First-principles data

According to r2SCAN, decohesion at a (0001) layer of iridium atoms substituting for ruthenium in Ru (ruthenium) (P63/mmc, hexagonal) (Ir coverage 3.95 atoms nm⁻² or 1 per 4 primitive 1×1 cells, no net cell charge, cleavage through a 2.13 Å interlayer gap) (remark: not checked against measurements) has a change in the work of rigid separation from the pure host value, per iridium atom of -0.28 eV, a critical cleavage stress σ_c for rigid separation of 39.2 GPa and a change in peak cohesive stress (σ_max − σ_max,pure)/σ_max,pure of -1.0 %.